DFT results

## hafnium tungsten titanium carbide HfW2Ti5C8 (space group C2/m, monoclinic), +3.38% shear strain between [010] and [001]
PET-OMat-S (machine-learned potential) results
elastic strain energy: 7.005 meV atom⁻¹
shear stress component: 6.274 GPa

## MnFe2 (space group P-3m1), +0.75% biaxial strain in the (0001) plane
MEAM (force field) results
elastic strain energy: 1.215 meV atom⁻¹
average in-plane stress (σxx + σyy)/2 (tensile > 0): 2.157 GPa